| crystal | space group | system | functional | remark | result | expt. |
|---|---|---|---|---|---|---|
| Pt$_{12}$PdAu$_{2}$ | C2/m | - | DFT (PBE) | - | mean distance from Pd to its 12 nearest neighbours 2.834 Å; mean distance from Au to its 12 nearest neighbours 2.838 Å | - |
| Ga8PAs6Sb | Pmm2 | neutral P-on-Ga antisite (next to 3 As and 1 P), 32-atom cell | DFT (PBEsol) | - | mean outward shift of the defect site's first shell of neighbours 0.050 Å; largest shift of a host atom 0.179 Å | - |
| Y$_{2}$TaNbO$_{8}$ | P2 | - | MACE-MPA-0 (machine-learned potential) | - | bulk modulus 138 GPa | - |
| Bi$_{2}$BrI$_{5}$ | Cm | neutral Bi$_\text{i}$, 24-atom host supercell | PBE+D3(BJ) | - | largest shift of a host atom 1.931 Å | - |
| CdZnTe$_{2}$(11$\bar{2}$0) | R3m | thickness t = 6.6 Å | RPBE | doubtful: it includes the strain energy of another functional's geometry | surface energy 0.2 J/m² | - |
| GeSiO4 | C2 | P substituting for O (site 2 of 5), 1 in 24 | DFT (PBEsol) | - | calculated widest gap near the Fermi level 1.805 eV; calculated gap between filled and empty levels 1.204 eV | - |
| SiC(10$\bar{1}$0) | P6$_{3}$/mmc | thickness t = 4.9 Å | DFT (PBEsol) | - | ionization potential 5.9 eV | SiC (cubic, F-43m): ionisation energy 7 eV (photoemission threshold) |
| Ta$_{4}$C$_{3}$ | R3m | - | WC | - | density of states within about 0.4 eV of the Fermi level 0.304 states/eV per atom | - |